Simulation summary

In experiments on BeF2 (P3121), the formation enthalpy is -1026.8 kJ/mol (quartz type, 298 K). At the DFT (PBE) level, alpha-quartz beryllium fluoride shows a formation energy from the elements of -3.3 eV per atom.
At the r2SCAN meta-GGA level, LiHfIrSn [F-43m] shows a formation energy from the elements of -0.8 eV per atom.
At the r2SCANh level, Fe2OCl4 [P-1] shows a formation energy from the elements of -1.3 eV per atom.
According to r2SCAN+U, AgVF7 [P-1] has a formation energy from the elements of -2.3 eV per atom.
According to r2SCAN+rVV10, Ca3BiO3I3 [P21/m] has a formation energy from the elements of -2.2 eV per atom.
At the r2SCAN meta-GGA level, Li3Sc3Ni2Sn3 [Imm2] shows a formation energy from the elements of -0.5 eV per atom.
According to r2SCAN meta-GGA, V2Re [P-3m1] has a formation energy from the elements of -0.4 eV per atom.
According to r2SCAN meta-GGA, Th2ONTe2 [Immm] has a formation energy from the elements of -2.3 eV per atom.
According to r2SCAN+U, RbNiPdF5 [Pmmm] has a formation energy from the elements of -2.1 eV per atom.
At the HSE06 hybrid DFT level, CuFeBr4 [P-42c] shows a formation energy from the elements of -0.8 eV per atom.
At the r2SCAN+U level, Ti7F27 [C2] shows a formation energy from the elements of -3.6 eV per atom.
At the r2SCAN meta-GGA level, potassium tetrafluorocuprate(II) [I4/mmm] shows a formation energy from the elements of -2.5 eV per atom.
At the r2SCAN meta-GGA level, CuZrTi2S6 [R-3] shows a formation energy from the elements of -1.4 eV per atom.
According to r2SCAN+U, SrCo3O6 [C2] has a formation energy from the elements of -1.6 eV per atom.
According to r2SCAN+U+rVV10, LuTiO3 [Pnma] has a formation energy from the elements of -3.6 eV per atom.
According to DFT (PBE), cesium tin fluoride [R3m] has a formation energy from the elements of -2.5 eV per atom.
According to r2SCAN+U, LiGdTi2O6 [P21/m] has a formation energy from the elements of -3.3 eV per atom.
At the DFT (PBE) level, silver metavanadate [Cmmm] shows a formation energy from the elements of -1.7 eV per atom.
At the DFT (PBE) level, V2Pt [P-62m] shows a formation energy from the elements of -0.2 eV per atom.
At the r2SCAN meta-GGA level, TiCoNi2 [P63/mmc] shows a formation energy from the elements of -0.3 eV per atom.
At the r2SCAN+rVV10 level, HfBrCl [P21/m] shows a formation energy from the elements of -1.6 eV per atom.
According to DFT (PBE), sodium permanganate [Cmcm] has a formation energy from the elements of -1.5 eV per atom.
At the r2SCAN meta-GGA level, RhSe [P63/mmc] shows a formation energy from the elements of -0.3 eV per atom.
According to r2SCAN meta-GGA, AcScO3 [Pnma] has a formation energy from the elements of -3.8 eV per atom.
According to r2SCAN meta-GGA, rubidium nickel tribromide [P63/mmc] has a formation energy from the elements of -1.2 eV per atom.
At the DFT (PBE) level, NbCoGe [Pnma] shows a formation energy from the elements of -0.5 eV per atom.
According to r2SCAN+rVV10, HgAu2S2 [P41212] has a formation energy from the elements of -0.1 eV per atom.
At the r2SCAN meta-GGA level, BaPdGe [P213] shows a formation energy from the elements of -0.8 eV per atom.
According to optB86b-vdW, KSrAs [P63/mmc] has a formation energy from the elements of -0.9 eV per atom.
According to r2SCAN meta-GGA, Sc4Fe2AlSi3 [P-1] has a formation energy from the elements of -0.6 eV per atom.
At the r2SCAN meta-GGA level, osmium tetraphosphide [C2/c] shows a formation energy from the elements of -0.4 eV per atom.
According to r2SCAN+rVV10, Ag2TcBr6 [R-3] has a formation energy from the elements of -0.5 eV per atom.